Calculated properties

Task: estimate the MACE-MPA-0 (machine-learned potential) result for Ta2Hg2O7 (Fd-3m) (remark: without LO-TO splitting).
Answer: highest Γ-point phonon frequency 849 cm-1